Task: estimate the GGA-PBE result for MgCd2STe2 (Imm2) (+3% biaxial strain in the (100) plane, other dimensions held).
Answer: frequency of the lowest Γ-point optical mode (negative values denote imaginary frequencies) 37.32 cm-1

Experiment gives unstrained WS2 (3R, R3m) an electronic permittivity of 6.8 (along c, 77 K, derived from reflectance at 0.83 um, liquid-nitrogen temperature).
Task: estimate the PBE+D3(BJ) result for WS2 (P63/mmc) (+0.5% biaxial strain in the (0001) plane).
Answer: frequency of the lowest Γ-point optical mode (negative values denote imaginary frequencies) 29.63 cm-1 and mean clamped-ion dielectric constant 11.66

Q: What does GGA-PBE give for wurtzite GaAs (P63mc) (ε_[11-20] = +2.4%, uniaxial)?
A: The frequency of the lowest Γ-point optical mode (negative values denote imaginary frequencies) is 54.32 cm-1.

Q: What does PET-OMat-S (machine-learned potential) give for Nb2TiVO8 (Pmmm)?
A: The frequency of the lowest Γ-point optical mode (negative values denote imaginary frequencies) is -89.11 cm-1.

Q: What does vdW-DF-C09 give for ordered Mg0.5Cd0.5S (P3m1)?
A: The frequency of the lowest Γ-point optical mode (negative values denote imaginary frequencies) is 61.22 cm-1.

Q: What does PET-OMat-S (machine-learned potential) give for FeCoPtNi (Pmmm)?
A: The frequency of the lowest Γ-point optical mode (negative values denote imaginary frequencies) is 129.4 cm-1.

Q: What does EAM (force field) give for Ti2MoAl (Fm-3m)?
A: The frequency of the lowest Γ-point optical mode (negative values denote imaginary frequencies) is 193.7 cm-1.

Q: What does GGA-PBEsol give for ilmenite-type LiNbO3 (R-3) (under an applied pressure of 8 GPa)?
A: The frequency of the lowest Γ-point optical mode (negative values denote imaginary frequencies) is 176.2 cm-1.